Computed values

Q: What does MACE-MPA-0+D3(BJ) (machine-learned potential) give for HfZrCl8 [P2]?
A: The GH is 7.33 GPa, the Young's modulus (Voigt–Reuss–Hill average) is 18.64 GPa and the ν (Hill average) is 0.271.

Task: estimate the PET-OMAD-S (machine-learned potential) result for SnSi₂Ge₃ [I4̄m2].
Answer: GH 31.40 GPa, Young's modulus (Voigt–Reuss–Hill average) 80.98 GPa, elastic stiffness c11 114.3 GPa, elastic stiffness c12 30.54 GPa, elastic stiffness c13 48.03 GPa and elastic stiffness c33 94.99 GPa

Task: estimate the r²SCAN+D3(BJ) result for ThS₃ [P2₁/m].
Answer: GH 18.56 GPa, Young's modulus (Voigt–Reuss–Hill average) 47.28 GPa and ν (Hill average) 0.274

Q: What does PET-MAD-S 1.6 (machine-learned potential) give for BaSi₂ [P4₃32]?
A: The GH is 32.31 GPa, the Young's modulus (Voigt–Reuss–Hill average) is 80.48 GPa, the elastic stiffness c11 is 86.07 GPa, the elastic stiffness c12 is 35.97 GPa, the elastic stiffness c44 is 38.31 GPa and the ν (Hill average) is 0.245.

Q: What does GFN1-xTB (tight binding) give for GeC₃ [P4̄m2]?
A: The GH is 201.2 GPa, the Young's modulus (Voigt–Reuss–Hill average) is 490.6 GPa, the ν (Hill average) is 0.219, the polycrystalline longitudinal sound velocity is 10.34 km/s, the polycrystalline transverse sound velocity is 6.201 km/s and the ΘD (elastic) is 996.0 K.

Q: What does PBE give for Ga₃Al₂As₃Sb₂ [I4̄m2]?
A: The GH is 34.55 GPa, the Young's modulus (Voigt–Reuss–Hill average) is 85.77 GPa, the elastic stiffness c11 is 107.6 GPa, the elastic stiffness c12 is 19.21 GPa and the elastic stiffness c13 is 38.92 GPa.

Task: estimate the MACE-MPA-0 (machine-learned potential) result for Pb2Si2Ge3C [Fmm2].
Answer: GH 12.94 GPa, Young's modulus (Voigt–Reuss–Hill average) 35.81 GPa and highest Γ-point phonon frequency of the simulation cell 632.6 1/cm

Q: What does MACE-MPA-0+D3(BJ) (machine-learned potential) give for Cd₂AsCl [P3m1] (remark: doubtful: it relaxed to a cell whose proportions differ from the given one's by over 8%)?
A: The GH is 3.87 GPa, the Young's modulus (Voigt–Reuss–Hill average) is 11.15 GPa, the elastic stiffness c11 is 62.74 GPa, the elastic stiffness c12 is 56.16 GPa, the elastic stiffness c13 is 26.72 GPa and the elastic stiffness c33 is 23.22 GPa.

Task: estimate the PET-OMAD-S (machine-learned potential) result for Ti2TaNbMo2Si12 [C2].
Answer: GH 120.1 GPa, Young's modulus (Voigt–Reuss–Hill average) 290.5 GPa, highest Γ-point phonon frequency of the simulation cell 400.7 1/cm and mixing energy relative to TiNbMoSi₆ and TiTaMoSi₆ in the P2 structure -0.064 meV atom⁻¹

Q: What does PET-MAD-S 1.6 (machine-learned potential) give for TaReSi4 [C2/m]?
A: The GH is 155.2 GPa and the Young's modulus (Voigt–Reuss–Hill average) is 360.1 GPa.

Q: What does MACE-MPA-0+D3(BJ) (machine-learned potential) give for Al₆Sb₅P [Cm]?
A: The GH is 27.20 GPa, the Young's modulus (Voigt–Reuss–Hill average) is 71.36 GPa, the highest Γ-point phonon frequency of the simulation cell is 377.9 1/cm, the mixing energy relative to AlP and AlSb in the F4̄3m structure is 28.00 meV atom⁻¹, the ν (Hill average) is 0.312 and the estimated Vickers hardness (empirical correlation) is 4.107 GPa.

Q: What does PBE+D4 give for CuAu-ordered InGaP2 [P-4m2]?
A: The GH is 40.04 GPa, the Young's modulus (Voigt–Reuss–Hill average) is 101.8 GPa, the mixing energy relative to InP and GaP in the F4̄3m structure is 28.12 meV atom⁻¹, the ν (Hill average) is 0.272, the polycrystalline longitudinal sound velocity is 5.321 km/s and the polycrystalline transverse sound velocity is 2.979 km/s.

Task: estimate the PET-OMAD-S (machine-learned potential) result for In₂Al₂AsP₂Sb [Pm].
Answer: GH 28.72 GPa, Young's modulus (Voigt–Reuss–Hill average) 74.47 GPa, highest Γ-point phonon frequency of the simulation cell 398.3 1/cm, mixing energy relative to In₂Al₂P₃Sb and In₂Al₂As₃Sb in the Amm2 structure 4.273 meV atom⁻¹, ν (Hill average) 0.297 and estimated Vickers hardness (empirical correlation) 4.336 GPa

Q: What does PET-MAD-S 1.6 (machine-learned potential) give for Cs₃RbBa₄I₁₂ [Pm]?
A: The GH is 5.41 GPa, the Young's modulus (Voigt–Reuss–Hill average) is 14.04 GPa, the highest Γ-point phonon frequency of the simulation cell is 124.5 1/cm, the mixing energy relative to CsBaI₃ and RbBaI₃ in the Pnma structure is 0.290 meV atom⁻¹, the ν (Hill average) is 0.298 and the polycrystalline longitudinal sound velocity is 2.095 km/s.

Task: estimate the PBEsol result for cubic perovskite BaSnO₃.
Answer: GH 97.75 GPa, Young's modulus (Voigt–Reuss–Hill average) 241.1 GPa, elastic stiffness c11 281.6 GPa, elastic stiffness c12 84.85 GPa and elastic stiffness c44 97.33 GPa
As measured, it has a shear modulus of 99.9 GPa (cubic, ceramic, 298 K, about 95% dense) and a Young's modulus of 244 GPa (ceramic, 298 K, 95% dense).

Q: What does MACE-MPA-0 (machine-learned potential) give for W₃Mo₂Si₁₀ [Fmmm]?
A: The GH is 190.5 GPa, the Young's modulus (Voigt–Reuss–Hill average) is 467.1 GPa, the ν (Hill average) is 0.226, the polycrystalline longitudinal sound velocity is 8.014 km/s, the polycrystalline transverse sound velocity is 4.767 km/s and the ΘD (elastic) is 659.5 K.

Q: What does SevenNet-l3i5 (machine-learned potential) give for antiperovskite Sc3InC [Pm-3m]?
A: The GH is 53.77 GPa, the Young's modulus (Voigt–Reuss–Hill average) is 134.0 GPa, the elastic stiffness c11 is 181.5 GPa, the elastic stiffness c12 is 41.04 GPa and the elastic stiffness c44 is 44.94 GPa.

Q: What does MACE-MPA-0+D3(BJ) (machine-learned potential) give for Bi₂TeSSe [Pm]?
A: The GH is 15.48 GPa, the Young's modulus (Voigt–Reuss–Hill average) is 39.89 GPa, the highest Γ-point phonon frequency of the simulation cell is 218.7 1/cm and the mixing energy relative to Bi₂Te₂Se and Bi₂S₂Se in the P2/m structure is 24.44 meV atom⁻¹.

Task: estimate the MACE-MPA-0 (machine-learned potential) result for La₃Sc [Pm3̄m].
Answer: GH 19.52 GPa, Young's modulus (Voigt–Reuss–Hill average) 48.68 GPa, highest Γ-point phonon frequency of the simulation cell 135.9 1/cm, enthalpy of mixing ΔH_mix with respect to pure Fm3̄m lanthanum and Fm3̄m scandium 18.39 meV atom⁻¹, ν (Hill average) 0.247 and polycrystalline longitudinal sound velocity 3.203 km/s

Q: What does MACE-MPA-0+D3(BJ) (machine-learned potential) give for Li2CdSiO4 [C2221]?
A: The GH is 32.77 GPa, the Young's modulus (Voigt–Reuss–Hill average) is 86.50 GPa and the highest Γ-point phonon frequency of the simulation cell is 883.0 1/cm.

Q: What does PET-OMat-S (machine-learned potential) give for Mg₂Si₂AsP₃ [C2]?
A: The GH is 31.29 GPa, the Young's modulus (Voigt–Reuss–Hill average) is 81.24 GPa, the highest Γ-point phonon frequency of the simulation cell is 460.6 1/cm, the mixing energy relative to MgSiP₂ and MgSiAs₂ in the I4̄2d structure is 2.220 meV atom⁻¹, the ν (Hill average) is 0.298 and the polycrystalline longitudinal sound velocity is 6.485 km/s.

Q: What does PET-MAD-S 1.6 (machine-learned potential) give for HgZn₂SeTe₂ [P3m1]?
A: The GH is 20.03 GPa, the Young's modulus (Voigt–Reuss–Hill average) is 52.53 GPa, the elastic stiffness c11 is 74.01 GPa, the elastic stiffness c12 is 30.55 GPa, the elastic stiffness c13 is 29.89 GPa and the elastic stiffness c33 is 89.58 GPa.

Task: estimate the SevenNet-l3i5 (machine-learned potential) result for Sc₂AlGa₃N₆ [C2/m].
Answer: GH 91.07 GPa, Young's modulus (Voigt–Reuss–Hill average) 236.8 GPa, highest Γ-point phonon frequency of the simulation cell 665.8 1/cm, ν (Hill average) 0.300, polycrystalline longitudinal sound velocity 7.572 km/s and polycrystalline transverse sound velocity 4.047 km/s

Task: estimate the PET-OMat-S (machine-learned potential) result for WPtNi [Imm2].
Answer: GH 108.3 GPa, Young's modulus (Voigt–Reuss–Hill average) 286.5 GPa, ν (Hill average) 0.323, polycrystalline longitudinal sound velocity 4.892 km/s, polycrystalline transverse sound velocity 2.504 km/s and ΘD (elastic) 346.3 K

Q: What does PET-MAD-S 1.6 (machine-learned potential) give for Al₄SbAs₃ [P4̄3m]?
A: The GH is 36.66 GPa, the Young's modulus (Voigt–Reuss–Hill average) is 91.76 GPa, the highest Γ-point phonon frequency of the simulation cell is 379.7 1/cm and the mixing energy relative to AlSb and AlAs in the F4̄3m structure is 31.42 meV atom⁻¹.

Task: estimate the r2SCAN result for In₂PN [P4̄m2].
Answer: GH 39.78 GPa, Young's modulus (Voigt–Reuss–Hill average) 104.6 GPa, ν (Hill average) 0.314, polycrystalline longitudinal sound velocity 5.107 km/s, polycrystalline transverse sound velocity 2.658 km/s and ΘD (elastic) 324.9 K

Task: estimate the SevenNet-l3i5 (machine-learned potential) result for ScInAl₂O₆ [R3].
Answer: GH 89.46 GPa, Young's modulus (Voigt–Reuss–Hill average) 232.5 GPa, highest Γ-point phonon frequency of the simulation cell 668.0 1/cm, mixing energy relative to ScAlO₃ and InAlO₃ in the R32 structure 1.913 meV atom⁻¹, ν (Hill average) 0.299 and polycrystalline longitudinal sound velocity 8.026 km/s

Q: What does PET-OMat-S (machine-learned potential) give for ScCoTeSe [P3m1]?
A: The GH is 23.83 GPa, the Young's modulus (Voigt–Reuss–Hill average) is 62.92 GPa, the elastic stiffness c11 is 89.91 GPa, the elastic stiffness c12 is 33.21 GPa, the elastic stiffness c13 is 45.60 GPa and the elastic stiffness c33 is 100.5 GPa.

Q: What does PET-MAD-S 1.6 (machine-learned potential) give for Ba₂SrPt₃Sb₃ [R32]?
A: The GH is 22.10 GPa, the Young's modulus (Voigt–Reuss–Hill average) is 59.52 GPa, the highest Γ-point phonon frequency of the simulation cell is 184.6 1/cm, the mixing energy relative to BaPtSb and SrPtSb in the P6̄m2 structure is 7.135 meV atom⁻¹, the ν (Hill average) is 0.347 and the polycrystalline longitudinal sound velocity is 3.356 km/s.

Task: estimate the MACE-MPA-0 (machine-learned potential) result for SrPbGe₂O₆ [P4/mmm].
Answer: GH 99.73 GPa, Young's modulus (Voigt–Reuss–Hill average) 248.5 GPa, elastic stiffness c11 323.1 GPa, elastic stiffness c12 51.76 GPa, elastic stiffness c13 118.9 GPa and elastic stiffness c33 242.4 GPa

Q: What does PET-OMAD-S (machine-learned potential) give for Sn₈Ge₄Pb₃Si [P3m1]?
A: The GH is 17.97 GPa, the Young's modulus (Voigt–Reuss–Hill average) is 47.28 GPa, the elastic stiffness c11 is 67.31 GPa, the elastic stiffness c12 is 32.93 GPa, the elastic stiffness c13 is 26.17 GPa and the elastic stiffness c33 is 80.44 GPa.

Q: What does PET-OMat-S (machine-learned potential) give for TaVWN₃ [P6̄]?
A: The GH is 128.6 GPa, the Young's modulus (Voigt–Reuss–Hill average) is 336.6 GPa, the elastic stiffness c11 is 441.9 GPa, the elastic stiffness c12 is 247.3 GPa, the elastic stiffness c13 is 166.1 GPa and the elastic stiffness c33 is 599.4 GPa.